Computed values

Crystal	Symmetry	Case	Functional	Volume per atom [A^3/atom]
Al2GeSe	I-42d, tetragonal	biaxially strained by +3% in the (001) plane	r2SCAN meta-GGA	24.4